First-principles data

[HSE06] CdZnTe₂ [I4̄2d, no. 122]: calculated min. direct gap = 1.88 eV
[r²SCANh] orthorhombic Nd₂TiO₅ (remark: 4f levels left out): calculated min. direct gap = 4.97 eV, calculated E_g (with SOC) = 4.85 eV